| crystal | space group | theory | result |
|---|---|---|---|
| Ce2BiH3 | C2/m | r2SCAN | mean Bader charge (Ce) 1.65 e; mean Bader charge (Bi) -1.37 e; mean Bader charge (H) -0.64 e |
| tetragonal In3HgBa | I4mm, tetragonal | r2SCAN | mean Bader charge (Ba) 1.28 e; mean Bader charge (Hg) -0.84 e; mean Bader charge (In) -0.15 e |
| LaIn2Bi2 | Cmcm | r²SCAN+rVV10 | mean Bader charge (La) 1.42 e; mean Bader charge (In) -0.01 e; mean Bader charge (Bi) -0.71 e |
| triclinic Ni5Fe7P4 | P1, triclinic | r2SCAN | mean Bader charge (Fe) 0.42 e; mean Bader charge (Ni) 0.00 e; mean Bader charge (P) -0.74 e |
| MgAgAs-type PdYbSb | - | r2SCAN | mean Bader charge (Yb) 1.53 e; mean Bader charge (Pd) -0.94 e; mean Bader charge (Sb) -0.60 e |
| Y2ScZrO | P4/mmm | r2SCAN | mean Bader charge (Y) 1.08 e; mean Bader charge (Sc) 0.95 e; mean Bader charge (Zr) -1.56 e; mean Bader charge (O) -1.56 e |
| cubic PdSr4 | Pm-3m, cubic | r2SCAN | mean Bader charge (Sr) 0.62 e; mean Bader charge (Pd) -2.49 e |
| trigonal GaInZn2La2 | P3m1, trigonal | r2SCAN | mean Bader charge (La) 1.39 e; mean Bader charge (Zn) -0.54 e; mean Bader charge (In) -0.82 e; mean Bader charge (Ga) -0.88 e |
| orthorhombic Cu2BaSi | Pmmn, orthorhombic | r2SCAN | mean Bader charge (Ba) 1.17 e; mean Bader charge (Cu) -0.29 e; mean Bader charge (Si) -0.58 e |
| hexagonal In2PtMg6 | P-62m, hexagonal | r2SCAN | mean Bader charge (Mg) 1.46 e; mean Bader charge (Pt) -4.01 e; mean Bader charge (In) -2.37 e |
| orthorhombic NbTaMgO6 | P2_12_12, orthorhombic | r2SCAN | mean Bader charge (Mg) 1.78 e; mean Bader charge (Ta) 3.01 e; mean Bader charge (Nb) 2.86 e; mean Bader charge (O) -1.27 e |
| orthorhombic Rh4Zr3Ge2Si2 | Immm, orthorhombic | r2SCAN | mean Bader charge (Zr) 1.66 e; mean Bader charge (Rh) -0.97 e; mean Bader charge (Ge) -0.89 e; mean Bader charge (Si) 0.34 e |
| monoclinic CaGe2NbO7 | C2, monoclinic | r2SCAN | mean Bader charge (Ca) 1.65 e; mean Bader charge (Ge) 2.49 e; mean Bader charge (Nb) 2.57 e; mean Bader charge (O) -1.31 e |
| orthorhombic NiZr2P | Amm2, orthorhombic | r2SCAN | mean Bader charge (Zr) 1.43 e; mean Bader charge (Ni) -1.19 e; mean Bader charge (P) -1.67 e |
| Ba2ScNpO6 | Fm-3m | r²SCAN+U | mean Bader charge (Ba) 1.59 e; mean Bader charge (Sc) 2.10 e; mean Bader charge (Np) 2.63 e; mean Bader charge (O) -1.32 e |
| tetragonal Sn2InAg5 | I4/mmm, tetragonal | r2SCAN | mean Bader charge (Ag) -0.11 e; mean Bader charge (In) 0.31 e; mean Bader charge (Sn) 0.11 e |